Relaxed structures from a DFT study of the reaction O-Sn(OMe)3* + H2O → O-Sn(OH)(OMe)2* + MeOH (co-reactant's ligand exchange; following O-H* + Sn(OMe)4 → O-Sn(OMe)3* + MeOH; the grafted Sn is bonded to two O of the surface) on hydroxylated bixbyite In2O3(111), with 3.4 bridging OH per nm²

They can include metastable forms and reference structures, such as a clean host or a free molecule. Learned potentials proposed many of the starting structures, and made any amorphous part.

A slab (C3H22In48O82Sn), relaxed in r2SCAN+rVV10 with the first 49 atoms held:
156
Lattice="14.3236 0 0 -7.1618 12.4046 0 0 0 27.5" pbc="T T F"
H 4.276 0.312 6.001
H 11.913 3.546 6
H 5.291 8.563 6
H 0.086 6.326 6.257
H -1.729 9.163 6.256
H 1.632 9.319 6.257
O 4.125 0.157 6.938
O 12.12 3.493 6.937
O 5.232 8.755 6.94
O -0.043 6.332 7.211
O 1.694 9.202 7.21
O -1.659 9.272 7.21
O 3.449 5.996 7.622
O -3.696 6.416 7.621
O 0.241 12.394 7.621
O 8.838 3.029 7.812
O 5.363 3.233 7.812
O 7.277 6.14 7.812
O 10.528 0.13 7.859
O 2.008 3.218 7.858
O 8.942 9.052 7.859
In -1.904 5.331 8.169
In 3.492 8.091 8.17
In -1.595 11.385 8.169
In 3.666 1.933 8.328
In 7.031 1.986 8.265
In 10.812 2.209 8.328
In 9.084 5.096 8.264
In 5.364 5.319 8.264
In 7 8.26 8.328
In -0.003 8.269 8.389
In 1.7 5.216 8.525
In -3.497 8.32 8.525
In 1.79 11.269 8.525
In 0.347 2.245 8.673
In -5.394 10.978 8.673
In 5.04 11.583 8.672
O 1.87 0.644 8.817
O 12.826 1.298 8.816
O 6.782 10.46 8.818
O -0.257 4.351 9.133
O 3.517 10.007 9.134
O -3.268 10.448 9.133
O 5.279 0.783 9.196
O 11.002 4.181 9.196
O 5.198 7.437 9.195
O -1.653 7.294 9.305
O 1.667 7.327 9.305
O -0.021 10.185 9.306
O 7.342 2.214 10.348
O 5.457 4.944 10.322
O 8.723 5.173 10.34
O 3.472 2.347 10.51
O 7.45 8.205 10.519
O 10.538 1.837 10.563
O 1.945 4.885 10.677
O -3.904 8.272 10.682
O 1.96 11.655 10.723
O 0.29 2.026 10.84
O -5.558 11.139 10.833
O 5.255 11.643 10.847
In 12.543 1.347 11.148
In 2.059 0.871 11.153
In 5.414 1.29 11.197
In 10.494 4.025 11.22
In 5.568 7.063 11.204
In 6.891 10.177 11.165
In 0.005 4.149 11.296
In -3.583 10.331 11.305
In 3.572 10.319 11.307
In 7.163 4.107 11.373
In 1.786 6.924 11.445
In -2.06 7.392 11.449
In 3.816 4.22 11.45
In 8.905 6.973 11.451
In 0.265 10.491 11.46
In 8.771 1.186 11.581
O -0.291 6.261 11.76
O 1.87 9.025 11.769
O -1.597 9.539 11.777
O -1.92 3.385 11.945
O -3.257 12.386 11.935
O 5.191 9.032 11.95
O 6.883 0.061 12.15
O 10.842 5.915 12.118
O 3.761 6.425 12.123
O 5.567 3.054 12.348
O 8.89 3.272 12.444
O 6.999 6.014 12.365
O 12.646 0.942 13.289
O 1.64 0.979 13.276
O 7.208 10.47 13.277
O 9.029 7.484 13.442
O -3.902 10.181 13.447
O 0.307 3.992 13.457
O 3.3 4.078 13.455
O 3.57 10.634 13.482
O 9.108 0.805 13.688
O 1.489 6.983 13.792
O -1.868 7.621 13.777
In -0.346 6.054 13.944
In 2.089 9.065 13.939
O 0.365 10.23 13.87
In -1.804 9.675 13.959
In -1.584 3.084 14.083
In 5.376 9.391 14.123
In -3.728 12.339 14.095
In -7.137 12.388 14.208
In 7.157 0.033 14.321
In 3.492 6.061 14.326
In 10.651 6.344 14.306
In 10.967 0.124 14.381
In 5.148 3.193 14.42
In 7.275 6.29 14.434
In 8.749 9.291 14.442
In 1.872 2.932 14.483
In 8.859 2.97 14.559
O 6.906 2.134 14.821
O -1.991 5.068 14.759
O 3.775 8.141 14.769
O -1.885 11.583 14.772
O 8.953 5.082 14.879
O 5.453 5.251 14.882
O 3.63 1.834 15.039
O 6.926 8.281 15.033
O 10.987 2.374 15.06
O 0.03 1.933 15.322
O 5.622 11.304 15.312
O -5.461 11.404 15.375
O 2.173 4.797 15.691
O -4.082 8.141 15.662
H -0.403 2.058 16.208
H 5.295 11.395 16.219
H -5.423 11.539 16.328
O 0.805 12.248 16.404
O 10.539 0.019 16.453
H 1.831 12.235 16.458
H 2.312 4.787 16.641
H -4.158 8.04 16.615
H 7.746 0.728 16.736
O 8.985 2.696 16.792
Sn 10.841 1.867 17.079
O 12.744 2.482 17.294
H 8.584 4.648 17.368
H 7.25 3.487 17.556
C 8.33 3.625 17.656
H 0.02 3.044 18.437
C -1.064 2.935 18.543
H 8.627 3.448 18.692
H -1.485 3.909 18.808
O 10.596 1.765 19.05
H 8.569 1.232 19.191
H 2.549 12.28 19.197
H -1.281 2.233 19.349
C 9.568 0.913 19.52
H 9.582 0.939 20.614

A slab (C3H22In48O82Sn), relaxed in r2SCAN+rVV10 with the first 49 atoms held:
156
Lattice="14.3236 0 0 -7.1618 12.4046 0 0 0 27.5" pbc="T T F"
H 4.276 0.312 6.001
H 11.913 3.546 6
H 5.291 8.563 6
H 0.086 6.326 6.257
H -1.729 9.163 6.256
H 1.632 9.319 6.257
O 4.125 0.157 6.938
O 12.12 3.493 6.937
O 5.232 8.755 6.94
O -0.043 6.332 7.211
O 1.694 9.202 7.21
O -1.659 9.272 7.21
O 3.449 5.996 7.622
O -3.696 6.416 7.621
O 0.241 12.394 7.621
O 8.838 3.029 7.812
O 5.363 3.233 7.812
O 7.277 6.14 7.812
O 10.528 0.13 7.859
O 2.008 3.218 7.858
O 8.942 9.052 7.859
In -1.904 5.331 8.169
In 3.492 8.091 8.17
In -1.595 11.385 8.169
In 3.666 1.933 8.328
In 7.031 1.986 8.265
In 10.812 2.209 8.328
In 9.084 5.096 8.264
In 5.364 5.319 8.264
In 7 8.26 8.328
In -0.003 8.269 8.389
In 1.7 5.216 8.525
In -3.497 8.32 8.525
In 1.79 11.269 8.525
In 0.347 2.245 8.673
In -5.394 10.978 8.673
In 5.04 11.583 8.672
O 1.87 0.644 8.817
O 12.826 1.298 8.816
O 6.782 10.46 8.818
O -0.257 4.351 9.133
O 3.517 10.007 9.134
O -3.268 10.448 9.133
O 5.279 0.783 9.196
O 11.002 4.181 9.196
O 5.198 7.437 9.195
O -1.653 7.294 9.305
O 1.667 7.327 9.305
O -0.021 10.185 9.306
O 7.342 2.214 10.347
O 5.457 4.945 10.322
O 8.724 5.175 10.34
O 3.472 2.347 10.509
O 7.45 8.206 10.518
O 10.537 1.837 10.563
O 1.945 4.886 10.677
O -3.904 8.27 10.682
O 1.961 11.655 10.722
O 0.29 2.026 10.84
O -5.557 11.138 10.833
O 5.256 11.643 10.847
In 12.542 1.347 11.147
In 2.06 0.87 11.152
In 5.415 1.289 11.197
In 10.492 4.025 11.219
In 5.566 7.064 11.204
In 6.891 10.177 11.165
In 0.006 4.15 11.295
In -3.582 10.33 11.306
In 3.573 10.321 11.309
In 7.162 4.108 11.371
In 3.815 4.22 11.449
In 1.786 6.925 11.446
In 8.904 6.974 11.453
In -2.061 7.39 11.45
In 0.265 10.491 11.461
In 8.771 1.184 11.582
O -0.291 6.261 11.761
O 1.871 9.026 11.77
O -1.596 9.536 11.779
O -1.921 3.387 11.943
O -3.254 12.385 11.935
O 5.191 9.033 11.951
O 10.844 5.913 12.124
O 3.76 6.425 12.123
O 6.884 0.06 12.15
O 5.565 3.055 12.345
O 8.886 3.272 12.439
O 6.999 6.015 12.366
O 12.645 0.944 13.289
O 1.644 0.978 13.273
O 7.21 10.471 13.276
O 9.031 7.489 13.441
O -3.897 10.182 13.449
O 0.305 3.993 13.455
O 3.297 4.078 13.454
O 3.571 10.637 13.487
O 9.11 0.801 13.688
O 1.489 6.983 13.793
O -1.868 7.618 13.782
In -0.345 6.053 13.946
In 2.091 9.065 13.94
O 0.365 10.227 13.869
In -1.801 9.674 13.961
In -1.585 3.082 14.076
In 5.376 9.394 14.125
In -3.723 12.339 14.095
In -7.134 12.389 14.205
In 7.164 0.032 14.324
In 3.49 6.06 14.326
In 10.651 6.344 14.311
In 10.969 0.13 14.388
In 5.145 3.192 14.417
In 7.272 6.294 14.436
In 8.75 9.293 14.443
In 1.871 2.93 14.482
In 8.848 2.979 14.551
O 6.901 2.13 14.813
O -1.983 5.064 14.782
O 3.776 8.14 14.768
O -1.879 11.583 14.776
O 8.95 5.09 14.876
O 5.45 5.25 14.88
O 3.63 1.834 15.04
O 10.971 2.394 15.041
O 6.927 8.284 15.035
O 0.036 1.931 15.316
O 5.627 11.305 15.311
O -5.459 11.405 15.375
O 2.164 4.797 15.692
O -4.081 8.141 15.666
H -0.397 2.042 16.207
H 5.301 11.405 16.218
H -5.425 11.544 16.327
O 0.837 12.204 16.401
O 10.578 0.047 16.473
H 1.86 12.228 16.469
H 2.32 4.778 16.64
H -4.175 8.029 16.616
H 7.733 0.641 16.799
O 8.986 2.72 16.759
Sn 10.827 1.908 17.067
O 12.777 2.416 17.307
H 7.151 3.416 17.346
H -1.324 4.482 17.442
C 8.198 3.514 17.646
H 8.486 4.566 17.569
C -1.22 3.582 18.059
H -0.182 3.5 18.392
H 8.329 3.164 18.67
H -1.859 3.676 18.942
O 10.456 1.957 19.017
H 11.182 0.108 19.663
H 12.332 1.453 19.804
C 11.271 1.181 19.873
H 10.943 1.353 20.902

A slab (C3H22In48O82Sn), relaxed in r2SCAN+rVV10 with the first 49 atoms held:
156
Lattice="14.3236 0 0 -7.1618 12.4046 0 0 0 27.5" pbc="T T F"
H 4.276 0.312 6.001
H 11.913 3.546 6
H 5.291 8.563 6
H 0.086 6.326 6.257
H -1.729 9.163 6.256
H 1.632 9.319 6.257
O 4.125 0.157 6.938
O 12.12 3.493 6.937
O 5.232 8.755 6.94
O -0.043 6.332 7.211
O 1.694 9.202 7.21
O -1.659 9.272 7.21
O 3.449 5.996 7.622
O -3.696 6.416 7.621
O 0.241 12.394 7.621
O 8.838 3.029 7.812
O 5.363 3.233 7.812
O 7.277 6.14 7.812
O 10.528 0.13 7.859
O 2.008 3.218 7.858
O 8.942 9.052 7.859
In -1.904 5.331 8.169
In 3.492 8.091 8.17
In -1.595 11.385 8.169
In 3.666 1.933 8.328
In 7.031 1.986 8.265
In 10.812 2.209 8.328
In 9.084 5.096 8.264
In 5.364 5.319 8.264
In 7 8.26 8.328
In -0.003 8.269 8.389
In 1.7 5.216 8.525
In -3.497 8.32 8.525
In 1.79 11.269 8.525
In 0.347 2.245 8.673
In -5.394 10.978 8.673
In 5.04 11.583 8.672
O 1.87 0.644 8.817
O 12.826 1.298 8.816
O 6.782 10.46 8.818
O -0.257 4.351 9.133
O 3.517 10.007 9.134
O -3.268 10.448 9.133
O 5.279 0.783 9.196
O 11.002 4.181 9.196
O 5.198 7.437 9.195
O -1.653 7.294 9.305
O 1.667 7.327 9.305
O -0.021 10.185 9.306
O 7.342 2.212 10.35
O 5.457 4.944 10.321
O 8.722 5.172 10.339
O 3.473 2.346 10.51
O 7.45 8.207 10.516
O 10.538 1.835 10.563
O 1.944 4.883 10.678
O -3.905 8.274 10.68
O 1.958 11.656 10.724
O 0.291 2.024 10.84
O -5.557 11.141 10.834
O 5.256 11.642 10.846
In 12.543 1.346 11.147
In 2.061 0.872 11.156
In 5.417 1.289 11.199
In 10.494 4.025 11.219
In 5.566 7.062 11.203
In 6.892 10.177 11.164
In 0.005 4.146 11.298
In -3.583 10.332 11.304
In 3.573 10.318 11.304
In 7.164 4.106 11.375
In 1.784 6.921 11.444
In 8.904 6.973 11.447
In -2.063 7.391 11.447
In 3.816 4.219 11.45
In 0.264 10.494 11.463
In 8.771 1.186 11.588
O -0.293 6.258 11.758
O 1.87 9.023 11.764
O -1.598 9.539 11.772
O -1.921 3.384 11.947
O 5.192 9.031 11.949
O -3.253 12.387 11.941
O 10.84 5.917 12.114
O 3.759 6.426 12.124
O 6.882 0.06 12.162
O 5.563 3.057 12.345
O 8.895 3.27 12.443
O 6.998 6.016 12.362
O 12.652 0.939 13.285
O 1.646 0.982 13.281
O 7.209 10.474 13.276
O 9.028 7.499 13.432
O 0.306 3.988 13.461
O 3.3 4.078 13.455
O -3.894 10.188 13.451
O 3.571 10.632 13.478
O 9.109 0.805 13.694
O 1.486 6.977 13.792
O -1.872 7.619 13.777
In -0.352 6.05 13.94
In 2.088 9.061 13.928
In -1.801 9.676 13.95
O 0.357 10.212 13.868
In -1.587 3.079 14.088
In 5.374 9.393 14.119
In -3.716 12.34 14.102
In -7.133 12.392 14.206
In 7.16 0.058 14.341
In 3.489 6.06 14.326
In 10.645 6.349 14.304
In 10.968 0.122 14.377
In 5.153 3.198 14.42
In 7.271 6.299 14.431
In 8.75 9.297 14.441
In 1.875 2.932 14.486
In 8.869 2.984 14.562
O 6.917 2.148 14.797
O -1.998 5.063 14.753
O 3.771 8.143 14.77
O -1.873 11.576 14.8
O 8.947 5.097 14.856
O 5.45 5.257 14.88
O 3.637 1.835 15.041
O 6.924 8.288 15.034
O 10.999 2.34 15.071
O 0.027 1.932 15.331
O 5.617 11.313 15.309
O -5.46 11.405 15.377
O 2.176 4.794 15.697
O -4.085 8.145 15.667
H -0.411 2.042 16.215
H 5.316 11.383 16.225
H -5.422 11.538 16.33
O 0.882 12.038 16.339
H 1.936 12.131 16.443
O 3.342 12.387 16.45
H 2.341 4.768 16.644
H -4.216 8.001 16.609
H 0.593 11.21 16.732
O 9.069 2.82 16.756
Sn 10.806 1.835 17.09
O 12.715 2.431 17.319
H 7.567 4.066 17.388
H 7.242 2.327 17.597
C 8.008 3.103 17.662
H -0.024 3.015 18.47
C -1.093 2.816 18.59
H 8.395 3.164 18.681
H 8.657 0.742 18.984
H -1.575 3.727 18.954
O 10.541 1.675 19.054
H 13.091 2.033 19.338
H 2.854 12.088 19.398
C 9.62 0.7 19.509
H 9.431 0.882 20.571

A slab (C3H22In48O82Sn), relaxed in r2SCAN+rVV10 with the first 49 atoms held:
156
Lattice="14.3236 0 0 -7.1618 12.4046 0 0 0 27.5" pbc="T T F"
H 4.276 0.312 6.001
H 11.913 3.546 6
H 5.291 8.563 6
H 0.086 6.326 6.257
H -1.729 9.163 6.256
H 1.632 9.319 6.257
O 4.125 0.157 6.938
O 12.12 3.493 6.937
O 5.232 8.755 6.94
O -0.043 6.332 7.211
O 1.694 9.202 7.21
O -1.659 9.272 7.21
O 3.449 5.996 7.622
O -3.696 6.416 7.621
O 0.241 12.394 7.621
O 8.838 3.029 7.812
O 5.363 3.233 7.812
O 7.277 6.14 7.812
O 10.528 0.13 7.859
O 2.008 3.218 7.858
O 8.942 9.052 7.859
In -1.904 5.331 8.169
In 3.492 8.091 8.17
In -1.595 11.385 8.169
In 3.666 1.933 8.328
In 7.031 1.986 8.265
In 10.812 2.209 8.328
In 9.084 5.096 8.264
In 5.364 5.319 8.264
In 7 8.26 8.328
In -0.003 8.269 8.389
In 1.7 5.216 8.525
In -3.497 8.32 8.525
In 1.79 11.269 8.525
In 0.347 2.245 8.673
In -5.394 10.978 8.673
In 5.04 11.583 8.672
O 1.87 0.644 8.817
O 12.826 1.298 8.816
O 6.782 10.46 8.818
O -0.257 4.351 9.133
O 3.517 10.007 9.134
O -3.268 10.448 9.133
O 5.279 0.783 9.196
O 11.002 4.181 9.196
O 5.198 7.437 9.195
O -1.653 7.294 9.305
O 1.667 7.327 9.305
O -0.021 10.185 9.306
O 7.342 2.215 10.347
O 5.457 4.945 10.322
O 8.724 5.175 10.34
O 3.472 2.348 10.51
O 7.45 8.205 10.519
O 10.537 1.837 10.563
O 1.945 4.886 10.677
O -3.904 8.27 10.682
O 1.96 11.655 10.722
O 0.29 2.026 10.84
O -5.557 11.138 10.833
O 5.256 11.644 10.847
In 12.542 1.347 11.147
In 2.06 0.87 11.152
In 5.415 1.29 11.197
In 10.492 4.025 11.219
In 5.567 7.064 11.204
In 6.891 10.177 11.165
In 0.006 4.15 11.295
In -3.582 10.33 11.305
In 3.573 10.321 11.309
In 7.162 4.108 11.371
In 1.786 6.924 11.446
In 3.816 4.221 11.45
In 8.904 6.974 11.454
In -2.061 7.39 11.45
In 0.265 10.491 11.461
In 8.771 1.185 11.582
O -0.291 6.261 11.761
O 1.872 9.025 11.769
O -1.596 9.536 11.778
O -1.921 3.387 11.943
O -3.255 12.385 11.934
O 5.191 9.033 11.95
O 10.844 5.912 12.124
O 3.761 6.425 12.123
O 6.884 0.061 12.15
O 5.565 3.056 12.345
O 8.886 3.272 12.44
O 6.999 6.015 12.366
O 12.646 0.944 13.289
O 1.644 0.978 13.273
O 7.21 10.472 13.275
O 9.032 7.488 13.442
O -3.898 10.182 13.447
O 0.305 3.993 13.455
O 3.297 4.079 13.455
O 3.571 10.638 13.487
O 9.109 0.801 13.688
O 1.49 6.983 13.792
O -1.867 7.617 13.781
In -0.344 6.053 13.946
In 2.09 9.065 13.939
O 0.364 10.227 13.867
In -1.803 9.673 13.961
In -1.586 3.082 14.076
In 5.376 9.394 14.124
In -3.723 12.339 14.095
In -7.134 12.389 14.205
In 7.164 0.031 14.324
In 3.49 6.06 14.327
In 10.651 6.344 14.311
In 10.969 0.13 14.387
In 5.145 3.192 14.418
In 7.273 6.294 14.437
In 8.75 9.294 14.442
In 1.871 2.93 14.483
In 8.849 2.979 14.553
O 6.902 2.131 14.815
O -1.983 5.065 14.782
O 3.776 8.141 14.768
O -1.88 11.583 14.775
O 8.95 5.09 14.88
O 5.451 5.251 14.88
O 3.63 1.834 15.039
O 10.97 2.393 15.042
O 6.926 8.285 15.032
O 0.035 1.932 15.316
O 5.627 11.306 15.311
O -5.458 11.404 15.374
O 2.162 4.798 15.691
O -4.077 8.146 15.662
H -0.397 2.043 16.208
H 5.303 11.404 16.218
H -5.422 11.54 16.327
O 0.838 12.2 16.398
O 10.577 0.044 16.472
H 1.861 12.224 16.466
H 2.308 4.783 16.641
H -4.151 8.048 16.616
H 7.734 0.637 16.798
O 8.987 2.719 16.763
Sn 10.826 1.904 17.068
O 12.775 2.413 17.31
H 7.159 3.443 17.339
H -1.302 4.478 17.419
H 8.516 4.552 17.621
C 8.202 3.506 17.659
C -1.227 3.587 18.053
H -0.2 3.497 18.419
H 8.305 3.123 18.673
H -1.889 3.705 18.916
O 10.453 1.95 19.018
H 11.226 0.122 19.67
H 12.336 1.499 19.82
C 11.283 1.197 19.88
H 10.942 1.36 20.906

A slab (C2H18In48O81Sn), relaxed in r2SCAN+rVV10 with the first 49 atoms held:
150
Lattice="14.3236 0 0 -7.1618 12.4046 0 0 0 27.5" pbc="T T F"
H 4.276 0.312 6.001
H 11.913 3.546 6
H 5.291 8.563 6
H 0.086 6.326 6.257
H -1.729 9.163 6.256
H 1.632 9.319 6.257
O 4.125 0.157 6.938
O 12.12 3.493 6.937
O 5.232 8.755 6.94
O -0.043 6.332 7.211
O 1.694 9.202 7.21
O -1.659 9.272 7.21
O 3.449 5.996 7.622
O -3.696 6.416 7.621
O 0.241 12.394 7.621
O 8.838 3.029 7.812
O 5.363 3.233 7.812
O 7.277 6.14 7.812
O 10.528 0.13 7.859
O 2.008 3.218 7.858
O 8.942 9.052 7.859
In -1.904 5.331 8.169
In 3.492 8.091 8.17
In -1.595 11.385 8.169
In 3.666 1.933 8.328
In 7.031 1.986 8.265
In 10.812 2.209 8.328
In 9.084 5.096 8.264
In 5.364 5.319 8.264
In 7 8.26 8.328
In -0.003 8.269 8.389
In 1.7 5.216 8.525
In -3.497 8.32 8.525
In 1.79 11.269 8.525
In 0.347 2.245 8.673
In -5.394 10.978 8.673
In 5.04 11.583 8.672
O 1.87 0.644 8.817
O 12.826 1.298 8.816
O 6.782 10.46 8.818
O -0.257 4.351 9.133
O 3.517 10.007 9.134
O -3.268 10.448 9.133
O 5.279 0.783 9.196
O 11.002 4.181 9.196
O 5.198 7.437 9.195
O -1.653 7.294 9.305
O 1.667 7.327 9.305
O -0.021 10.185 9.306
O 7.335 2.224 10.345
O 5.453 4.944 10.324
O 8.725 5.171 10.343
O 3.465 2.35 10.512
O 7.451 8.203 10.515
O 10.538 1.834 10.564
O 1.941 4.888 10.677
O -3.898 8.275 10.685
O 1.966 11.656 10.724
O 0.29 2.027 10.839
O -5.549 11.137 10.83
O 5.26 11.642 10.846
In 2.052 0.867 11.162
In 5.391 1.31 11.185
In 12.546 1.344 11.153
In 10.492 4.022 11.223
In 5.565 7.069 11.207
In 6.897 10.174 11.172
In 0.001 4.15 11.297
In -3.577 10.334 11.31
In 3.582 10.32 11.315
In 7.161 4.112 11.377
In 1.782 6.928 11.45
In 0.271 10.482 11.439
In 3.81 4.227 11.453
In 8.907 6.975 11.452
In -2.061 7.39 11.453
In 8.769 1.19 11.567
O -0.291 6.263 11.761
O 1.866 9.033 11.78
O -1.585 9.539 11.787
O -1.923 3.382 11.943
O -3.256 12.391 11.948
O 5.194 9.034 11.962
O 6.865 0.055 12.089
O 10.845 5.91 12.12
O 3.756 6.427 12.123
O 5.564 3.057 12.355
O 8.883 3.251 12.446
O 6.999 6.017 12.364
O 12.638 0.935 13.292
O 1.626 0.968 13.28
O 7.242 10.457 13.266
O 9.043 7.492 13.435
O 0.295 3.994 13.455
O 3.285 4.078 13.454
O -3.876 10.183 13.457
O 3.577 10.646 13.49
O 9.054 0.765 13.704
O 1.482 6.999 13.795
O -1.863 7.619 13.781
In -0.345 6.051 13.948
In 2.097 9.081 13.949
O 0.37 10.264 13.912
In -1.795 9.672 13.968
In -1.598 3.077 14.085
In -3.741 12.335 14.107
In 7.093 0.073 14.209
In 5.39 9.401 14.153
In 7.174 12.369 14.229
In 3.482 6.063 14.328
In 10.646 6.342 14.312
In 10.944 0.144 14.373
In 5.128 3.195 14.425
In 7.268 6.29 14.437
In 8.755 9.289 14.446
In 1.856 2.926 14.481
In 8.844 2.982 14.572
O 6.888 2.106 14.803
O -1.99 5.069 14.771
O 3.778 8.14 14.764
O -1.869 11.592 14.795
O 8.938 5.09 14.87
O 5.442 5.245 14.875
O 3.622 1.831 15.037
O 10.936 2.397 15.004
O 6.938 8.267 15.032
O 0.031 1.934 15.318
O 5.747 11.209 15.352
O -5.431 11.396 15.376
O 2.156 4.799 15.685
O -4.069 8.142 15.665
H 5.199 11.5 16.116
H -0.4 2.086 16.206
H -5.42 11.522 16.331
O 10.863 0.014 16.447
H 2.291 4.793 16.637
H -4.184 8.017 16.612
O 9.026 2.68 16.74
Sn 10.854 1.864 17.061
O 12.756 2.558 17.248
H -1.586 4.641 17.307
H 7.113 2.413 17.461
H 7.764 4.065 17.6
C 8.005 3.001 17.685
C -1.312 3.783 17.931
H -0.242 3.839 18.15
H 8.352 2.785 18.694
H -1.861 3.832 18.876
O 10.517 1.919 19.015
H 11.28 1.579 19.491

A slab (C2H18In48O81Sn), relaxed in r2SCAN+rVV10 with the first 49 atoms held:
150
Lattice="14.3236 0 0 -7.1618 12.4046 0 0 0 27.5" pbc="T T F"
H 4.276 0.312 6.001
H 11.913 3.546 6
H 5.291 8.563 6
H 0.086 6.326 6.257
H -1.729 9.163 6.256
H 1.632 9.319 6.257
O 4.125 0.157 6.938
O 12.12 3.493 6.937
O 5.232 8.755 6.94
O -0.043 6.332 7.211
O 1.694 9.202 7.21
O -1.659 9.272 7.21
O 3.449 5.996 7.622
O -3.696 6.416 7.621
O 0.241 12.394 7.621
O 8.838 3.029 7.812
O 5.363 3.233 7.812
O 7.277 6.14 7.812
O 10.528 0.13 7.859
O 2.008 3.218 7.858
O 8.942 9.052 7.859
In -1.904 5.331 8.169
In 3.492 8.091 8.17
In -1.595 11.385 8.169
In 3.666 1.933 8.328
In 7.031 1.986 8.265
In 10.812 2.209 8.328
In 9.084 5.096 8.264
In 5.364 5.319 8.264
In 7 8.26 8.328
In -0.003 8.269 8.389
In 1.7 5.216 8.525
In -3.497 8.32 8.525
In 1.79 11.269 8.525
In 0.347 2.245 8.673
In -5.394 10.978 8.673
In 5.04 11.583 8.672
O 1.87 0.644 8.817
O 12.826 1.298 8.816
O 6.782 10.46 8.818
O -0.257 4.351 9.133
O 3.517 10.007 9.134
O -3.268 10.448 9.133
O 5.279 0.783 9.196
O 11.002 4.181 9.196
O 5.198 7.437 9.195
O -1.653 7.294 9.305
O 1.667 7.327 9.305
O -0.021 10.185 9.306
O 7.333 2.225 10.344
O 5.452 4.942 10.324
O 8.726 5.17 10.343
O 3.466 2.35 10.514
O 7.452 8.204 10.514
O 10.538 1.834 10.564
O 1.941 4.888 10.677
O -3.898 8.275 10.684
O 1.965 11.656 10.725
O 0.29 2.027 10.839
O -5.549 11.137 10.83
O 5.26 11.643 10.846
In 2.051 0.867 11.163
In 5.389 1.311 11.185
In 12.547 1.345 11.153
In 10.491 4.022 11.223
In 5.565 7.069 11.208
In 6.898 10.173 11.172
In 0.001 4.151 11.297
In -3.577 10.334 11.31
In 3.583 10.319 11.313
In 7.161 4.112 11.378
In 1.782 6.928 11.449
In 0.271 10.482 11.44
In 3.81 4.227 11.455
In 8.907 6.975 11.451
In -2.06 7.39 11.453
In 8.766 1.191 11.564
O -0.29 6.263 11.761
O 1.866 9.034 11.78
O -1.585 9.541 11.786
O -1.923 3.382 11.943
O -3.258 12.392 11.949
O 5.194 9.034 11.962
O 6.862 0.056 12.09
O 10.847 5.91 12.118
O 3.756 6.427 12.123
O 5.569 3.053 12.362
O 8.88 3.248 12.445
O 6.999 6.019 12.363
O 12.64 0.936 13.293
O 1.623 0.966 13.283
O 7.244 10.456 13.265
O 9.046 7.496 13.431
O 0.296 3.994 13.455
O 3.285 4.077 13.455
O -3.875 10.184 13.457
O 3.578 10.646 13.487
O 9.046 0.769 13.705
O 1.484 7 13.794
O -1.861 7.621 13.778
In -0.343 6.053 13.949
In 2.098 9.082 13.949
O 0.371 10.265 13.911
In -1.794 9.673 13.967
In -1.598 3.084 14.089
In -3.743 12.334 14.108
In 7.088 0.074 14.209
In 5.392 9.401 14.154
In 7.172 12.366 14.233
In 3.483 6.064 14.328
In 10.649 6.344 14.309
In 10.938 0.148 14.355
In 5.128 3.194 14.43
In 7.269 6.29 14.436
In 8.757 9.289 14.447
In 1.856 2.925 14.481
In 8.833 2.988 14.576
O 6.89 2.105 14.835
O -1.987 5.073 14.775
O 8.942 5.089 14.845
O 3.778 8.142 14.764
O -1.87 11.593 14.797
O 5.443 5.245 14.871
O 3.621 1.83 15.036
O 10.931 2.402 14.995
O 6.939 8.265 15.032
O 0.031 1.936 15.322
O 5.76 11.199 15.36
O -5.429 11.394 15.377
O 2.157 4.8 15.683
O -4.069 8.139 15.665
H 5.19 11.5 16.104
H -0.386 2.095 16.211
H -5.421 11.517 16.333
O 10.86 0.001 16.425
H 2.278 4.801 16.637
H -4.192 8.005 16.609
O 9.056 2.748 16.762
Sn 10.856 1.853 17.043
O 12.734 2.581 17.245
H 8.359 2.524 17.385
H -1.566 4.645 17.5
C -1.355 3.726 18.058
H -0.303 3.73 18.358
O 10.46 1.818 18.986
H -1.971 3.704 18.962
H 4.154 12.389 19.52
C 11.305 1.041 19.814
H 12.341 1.406 19.811
H 10.928 1.105 20.838
